{"formula": "intermetallic Zr2Au2In", "sg": "#127", "xc": "DFT-r2SCAN", "density ρ [g cm⁻³]": 11.14, "energy relative to competing phases [meV/atom]": 45, "crystal binding energy relative to isolated atoms [eV atom⁻¹]": 4.70, "electronic density of states at the Fermi level N(E_F) [per eV per atom]": 0.50}
{"formula": "NaMgPO4", "sg": "I-4", "xc": "DFT-r2SCAN", "density ρ [g cm⁻³]": 2.41, "energy relative to competing phases [meV/atom]": 30, "crystal binding energy relative to isolated atoms [eV atom⁻¹]": 5.18}
{"formula": "ordered KTa0.5Nb0.5O3", "sg": "#8", "xc": "DFT-r2SCAN", "density ρ [g cm⁻³]": 5.79, "energy relative to competing phases [meV/atom]": 1, "crystal binding energy relative to isolated atoms [eV atom⁻¹]": 6.16}
{"formula": "CaPd2H (calcium palladium hydride)", "sg": "#227", "xc": "DFT-r2SCAN", "density ρ [g cm⁻³]": 6.57, "energy relative to competing phases [meV/atom]": 71, "crystal binding energy relative to isolated atoms [eV atom⁻¹]": 3.70, "electronic density of states at the Fermi level N(E_F) [per eV per atom]": 0.17}
{"formula": "intermetallic RbIn4Bi3", "sg": "#123", "xc": "r²SCAN+rVV10", "density ρ [g cm⁻³]": 7.16, "energy relative to competing phases [meV/atom]": 69, "crystal binding energy relative to isolated atoms [eV atom⁻¹]": 2.50, "electronic density of states at the Fermi level N(E_F) [per eV per atom]": 0.38}
{"formula": "CaSn2O5 (calcium tin oxide)", "sg": "#63", "xc": "DFT-r2SCAN", "density ρ [g cm⁻³]": 5.21, "energy relative to competing phases [meV/atom]": 98, "crystal binding energy relative to isolated atoms [eV atom⁻¹]": 5.02}
{"formula": "ordered Mg0.125Hg0.25Cd0.375Zn0.25", "sg": "#38", "xc": "DFT-r2SCAN", "density ρ [g cm⁻³]": 9.24, "energy relative to competing phases [meV/atom]": 92, "crystal binding energy relative to isolated atoms [eV atom⁻¹]": 1.07, "electronic density of states at the Fermi level N(E_F) [per eV per atom]": 0.27}
{"formula": "SrPtBi", "sg": "Pnma", "xc": "r²SCAN+rVV10", "density ρ [g cm⁻³]": 10.63, "energy relative to competing phases [meV/atom]": -30, "crystal binding energy relative to isolated atoms [eV atom⁻¹]": 4.41, "electronic density of states at the Fermi level N(E_F) [per eV per atom]": 0.49}
{"formula": "Ag13OsO6 (silver osmium oxide)", "sg": "#226", "xc": "DFT-r2SCAN", "density ρ [g cm⁻³]": 9.75, "energy relative to competing phases [meV/atom]": -22, "crystal binding energy relative to isolated atoms [eV atom⁻¹]": 3.45, "electronic density of states at the Fermi level N(E_F) [per eV per atom]": 0.26}
{"formula": "LiSrBr3 (lithium strontium bromide)", "sg": "#63", "xc": "DFT-r2SCAN", "density ρ [g cm⁻³]": 4.12, "energy relative to competing phases [meV/atom]": 7, "crystal binding energy relative to isolated atoms [eV atom⁻¹]": 3.62}
{"formula": "CuNbO3 (copper niobium oxide)", "sg": "#12", "xc": "r²SCAN+rVV10", "density ρ [g cm⁻³]": 5.12, "energy relative to competing phases [meV/atom]": 54, "crystal binding energy relative to isolated atoms [eV atom⁻¹]": 6.05}
{"formula": "La2C2H", "sg": "#15", "xc": "DFT-r2SCAN", "density ρ [g cm⁻³]": 5.28, "energy relative to competing phases [meV/atom]": -19, "crystal binding energy relative to isolated atoms [eV atom⁻¹]": 5.55, "electronic density of states at the Fermi level N(E_F) [per eV per atom]": 0.32}
{"formula": "Na2Li2CaP2", "sg": "R-3m", "xc": "DFT-r2SCAN", "density ρ [g cm⁻³]": 1.97, "energy relative to competing phases [meV/atom]": 26, "crystal binding energy relative to isolated atoms [eV atom⁻¹]": 2.84}
{"formula": "delafossite AgFeO2", "sg": "R-3m", "xc": "DFT-r2SCAN", "density ρ [g cm⁻³]": 6.57, "energy relative to competing phases [meV/atom]": -6, "crystal binding energy relative to isolated atoms [eV atom⁻¹]": 4.42, "measured": "density = 6.39 g/cm³ (delafossite, single crystal, Berman balance in toluene)"}
{"formula": "SrAgP", "sg": "P63/mmc", "xc": "r²SCAN+rVV10", "density ρ [g cm⁻³]": 5.46, "energy relative to competing phases [meV/atom]": -53, "crystal binding energy relative to isolated atoms [eV atom⁻¹]": 3.78}
{"formula": "Li2PdGe (lithium palladium germanide)", "sg": "#216", "xc": "DFT-r2SCAN", "density ρ [g cm⁻³]": 5.86, "energy relative to competing phases [meV/atom]": -23, "crystal binding energy relative to isolated atoms [eV atom⁻¹]": 3.33, "electronic density of states at the Fermi level N(E_F) [per eV per atom]": 0.33}